- Ru₂Si [No. 62]: r2SCAN magnetic moment 0.00 Bohr magnetons per atom
- hexagonal InN(101̄0) grown on tetragonal MgF₂(101): r2SCAN+rVV10 with HSE06 band edges valence band offset ΔE_v (positive if lower in MgF₂) 4.40 eV, conduction band offset ΔE_c (positive if lower in MgF₂) -4.55 eV